{"compound": "bare (111)-oriented palladium surface", "system": "C atom (bonded to 3 F and C; one of 2 alike) of intact adsorbed hexafluoroacetylacetone (enol), adsorbed at a surface density of 0.95 × 10¹⁴ per cm²", "method": "PBEsol ΔSCF on r²SCAN+rVV10 geometries", "remark": "its lab check passed, but had no case like this", "C 1s binding energy (referenced to the Fermi level, calibrated to one measured line) [eV]": 290.92}
{"compound": "amorphous HfO2 with 6.7 OH/nm²", "system": "band of the bend of OH bonded to two Hf (the 2nd highest in wavenumber of 5 such; one mode per cell) at the reacting site before the step O-H* + MoO2Cl2 → O-MoO2Cl* + HCl, simulation cell of 1.2 nm²", "method": "PBEsol", "remark": "not checked against measurements; one small patch, and a learned potential made the glass", "infrared intensity per cell for polarization perpendicular to the surface [km/mol]": 21}
{"compound": "bare Ru(0001)", "system": "band of the Ru-F stretch of F bonded to Ru and W (2 modes per cell) at the reacting site after the step WF4* → WF3* + F* (earlier: WF6 dissociates at its bond to F, then the fragment gives F to the face), 1.0 nm² cell", "method": "r²SCAN+rVV10", "remark": "such values missed their lab check in r2SCAN+rVV10; the product may have lower forms", "harmonic wavenumber of the lowest mode in the band [1/cm]": 329, "harmonic wave number of the uppermost mode in the band [1/cm]": 342}
{"compound": "splitting of chemisorbed CH3CCH3 into adsorbed CH3CCH2 and a hydrogen adatom on Al-terminated NiAl(100)", "method": "rev-vdW-DF2", "breaking C-H bond distance at the TS [Å]": 1.77, "abs(ν_imag) at the TS, rigid slab [1/cm]": 684, "Q_ads^TS (Bader, net) [e]": -1.58, "ΔE_ZPE‡ for the forward reaction [eV]": -0.16}
{"compound": "bare Ta(110)", "system": "Cl atom (bonded to 3 Ta of the surface; one of 3 alike) of reacted WCl5 (split into ClW (on Ta) and 4 × Cl (on Ta)), coverage 0.81 per nm²", "method": "PBEsol ΔSCF on r²SCAN+rVV10 geometries", "remark": "its lab check passed, but had no case like this; other products may be lower", "Cl 2p3/2 binding energy (referenced to the Fermi level, calibrated to one measured line) [eV]": 199.65}
{"compound": "V_Si near the Si2N2O/Si(001) interface", "system": "3.5 Å on the Si side of interface 1, site bonded to 4 Si atoms", "method": "HSE06", "remark": "one site in one model; a broken-symmetry spin state", "integrated spin density in charge state 0 [Bohr magnetons]": 0.00, "closest Si–Si distance across the vacancy at charge 0 [Å]": 3.86, "maximum on-site spin moment from Hirshfeld partitioning, on Si, charge state 0 [Bohr magnetons]": 0.51}
{"compound": "bare anatase TiO2(101)", "system": "ordered monolayer of the thiol C6HF5S (R-SH → RS* + H*, R = pentafluorophenyl, H* on a surface anion), 2.07 molecules per nm², 2 per cell", "method": "optB88-vdW on rev-vdW-DF2 geometries", "remark": "not checked against measurements", "ΔE_rxn per molecule (vs uncoated surface + gas, negative if favourable) [eV]": -1.25}
{"compound": "wurtzite GaN", "space_group": "P63mc", "system": "Mn on Ga's site next to a vacancy of N, charge +3, spin 2, about Cs symmetry, nucleus: N with 1 Mn at 1.91 Å and 3 Ga at 1.97 to 1.99 Å, 1.91 Å from the atom with the most spin", "method": "DD-PBE0 on HSE06 geometries", "¹⁴N isotropic hyperfine coupling constant [MHz]": -2.63, "dipolar hyperfine coupling T of ¹⁴N (A∥ = A_iso + 2T) [MHz]": -1.59, "¹⁴N NQCC [MHz]": 1.01, "spin-up minus spin-down electron count in the atom's Voronoi cell [electrons]": -0.051}